Simulation summary

We ran DFT-PBEsol on the band of the O-H stretch of hydrogen-bonded OH bonded to Si (one mode per cell) at the reacting site after the step O-H* + Ru(EtCp)(dmpd) → O-Ru(EtCp)* + Hdmpd (dmpd = 2,4-dimethylpentadienyl) on α-cristobalite SiO2(101) surface with 4.9 single silanol groups per nm² (1.6 nm² cell) (remark: the product may have lower forms) and found that its avg. bond length (stretching bonds) is 0.995 angstrom.
We ran DFT-PBEsol on the band of the Si-B stretch of BH2 bonded to two Si (mixed with the motion of the slab's own bonds; the lower in wavenumber of 2 such; one mode per cell) at the reacting site after the step BH3(g) + H* → BH2* + H2(g) (at a surface Si atom) on H-terminated Si(001)-(2×1) (2.4 nm² cell) (remark: the product may have lower forms) and found that its avg. bond length (stretching bonds) is 2.073 angstrom.